* PtAl (P213), interstitial N: r²SCAN + defect scattering theory (remark: not checked against measurements; only the initial slope, as a whole at.% may add far less; may not be converged with the cell's size) residual resistivity per atomic percent in the dilute limit 142 μΩ cm per at.%
* reaction Ir(cyclo[C(CHCH3)CHCHCHCH])(cod)* → Ir(cod)* + cyclo[C(CHCH3)CHCHCHCH]* on Al/Ir-terminated IrAl(110), cod: 1,5-cyclooctadiene: harmonic transition-state theory on r²SCAN+rVV10//rev-vdW-DF2 (remark: the same calculation in rev-vdW-DF2 missed its lab check on barriers) log10 of the forward rate coefficient in s⁻¹ at 200 °C 12.7, log10 of the forward rate coefficient in s⁻¹ at 300 °C 12.9, log10 of the forward rate coefficient in s⁻¹ at 400 °C 13.0, log10 of the reverse rate constant in s⁻¹ at 300 °C, per site at unit coverages 2.5
* reaction Rh(acac)(cod)* → Rh(CH3C(O)CHC(CH2)O)(cod)* + H* on Rh(111) precovered with 10.2 H per nm², 1.57 nm² cell, acac: acetylacetonate, cod: 1,5-cyclooctadiene: harmonic transition-state theory on RPBE//rev-vdW-DF2 (remark: any barrier to entering the layer is left out; may be too fast, as any rise to the separated fragments isn't counted) log10 of the reactive uptake coefficient at 300 °C, excluding site blocking by the layer -20.2
* isolated neutral Cr–Nb atom pair, lowest electronic state found, positive if the Nb end is positive: scalar-relativistic r²SCAN electric dipole moment μ(r = 0.6 Å) 1.90 D, electric dipole moment μ(r = 0.7 Å) -0.55 D, electric dipole moment μ(r = 0.8 Å) -0.57 D, electric dipole moment μ(r = 0.9 Å) -0.57 D, electric dipole moment μ(r = 1 Å) -0.60 D, electric dipole moment μ(r = 1.1 Å) -0.45 D